DFT results

We ran r2SCAN on triclinic CuFNbO3 (No. 2) and found that its density is 4.95 g/cm³ and its cohesive energy is 5.58 eV/atom.